{"formula": "amorphous Ga-Zn mixed oxide with a molar Ga-to-Zn ratio of 2:1", "case": "24 Zn atoms, undefected host, quenched structure no. 5", "xc": "r2SCAN meta-GGA", "remark": "such values missed their lab check; a learned potential made the glass", "mean absolute C_Q(⁶⁷Zn) (all sites) [MHz]": 23.5, "mean absolute value of C_Q (e²qQ/h) for ⁶⁷Zn in the 20 ZnO4 polyhedra [MHz]": 23.5, "mean absolute value of C_Q (e²qQ/h) for ⁶⁷Zn in the 3 ZnO5 polyhedra [MHz]": 23.3}